Calculated properties

[r2SCAN] (1 1 0)-oriented Mn2FeSi surface in F-43m (remark: on (110), N next to Fe and Mn, H to Fe): barrier to splitting adsorbed NH3 in r2SCAN = 1.02 eV, barrier to splitting gaseous NH3 in r2SCAN = 0.15 eV, transition-state energy for splitting NH3 in r2SCAN = 0.151 eV
[r2SCAN+rVV10] HgSnSe in Cmme: volume = 26.6 Å³/atom